First-principles data

Calculations on a (010)-oriented Ni3 Pt1 surface in C2/m, monoclinic (d_slab = 7.8 Å) with HSE06 (remark: doubtful) yield a work function of 4.40 eV.

Calculations on a (100)-cut slab of Cu1 Pd2 Zr1 (film thickness ca. 8 Å, Miller indices {110} in the underlying tetragonal lattice, Au substitution at the outermost Cu positions) with PBEsol yield a work function of 4.39 eV.